Simulation summary

PBEsol+DMFT run on MgRuCo2C [No. 123], biaxially strained by +1.5% in the (001) plane finished: theoretical band gap = 0.0 eV
PBEsol run on Pb3HgS2Se2 [No. 160] finished: volume = 26 Å³ per atom
PBEsol run on Li2ZnGeO4 [No. 121] (remark: doubtful) finished: hole mass (harmonic mean over directions) = 1.619 m_e
r2SCAN run on ordered CdSe0.5S0.25Te0.25 [No. 1], P1-type order, 60% pairs of dissimilar atoms finished: energy relative to the Cm order = -3.858 meV/atom
r²SCAN+rVV10 run on ZrCr2AlC2 [No. 194], in the unit cell of TiCr2AlC2 finished: density of states within about 0.4 eV of the Fermi level = 0.732 states/eV per atom
PBEsol run on CaNb2S6 [No. 12], -3% [100] uniaxial strain, lateral dimensions fixed finished: energy relative to the unstrained cell = 5.182 meV/atom, uniaxial stress, positive in tension = -2.120 GPa
SOGGA11 run on NaAg3HfO4 [P-43m] finished: theoretical band gap = 0.2 eV
HSE06 run on Ba2Sc2O5 [No. 55], pressurized to 2 GPa finished: lattice constant a = 5.931 Å, lattice constant b = 11.74 Å, lattice constant c = 3.967 Å, density = 5.346 g/cm³, mean distance to the nearest neighbour = 2.157 Å, shortest distance from Ba to its first shell of neighbours = 2.661 Å